Simulation summary

Calculations on Mg_Sc at the Σ5 (310)[001] STGB in L1₂ Al3Sc (solute at the Sc site with the most free volume, 1 atom per 1.06 nm²) with r²SCAN (remark: not checked against measurements) yield a segregation energy from substitutional solution in the Al3Sc bulk (negative when the solute is bound) of -0.51 eV. With r²SCAN, we obtain for Ru substituting for Sc at the coincidence interface of Al3Sc(111) with N-terminated TiN(111) (one solute atom per 0.87 nm², matched at 1:4 surface cells, rotated by 0°, TiN strained by -3.4% and -3.4%) (remark: not checked against measurements; an idealized interface, with no sites tried inside the TiN) a minimum segregation energy over all sites, relative to a substitutional site in bulk Al3Sc (negative if bound) of -0.44 eV. With PBEsol, we obtain for Ti on Sc sites at the coincidence-matched interface of N-terminated wurtzite AlN(000-1) with Al3Sc(111) (area per solute 1.16 nm², supercell with 4:13 surface cells, rotation angle 13.9°, in-plane strains in AlN of 3.2% and 3.2%) (remark: not checked against measurements; an idealized interface, with no sites tried inside the AlN) a minimum segregation energy over all sites, relative to a substitutional site in bulk Al3Sc (negative if bound) of 0.03 eV. Calculations on copper on Al sites in the Al3Sc(111) / N-terminated WC-type TaN(0001) coincidence interface (substitutional at the Al site under greatest compression, 0.87 nm² per solute, 1:4 supercell matching, rotation 0°, in-plane strain in TaN of -1.6% and -1.6%) with r²SCAN (remark: not checked against measurements; an idealized interface, with no sites tried inside the TaN) yield a segregation energy from substitutional solution in the Al3Sc bulk (negative when the solute is bound) of 0.69 eV.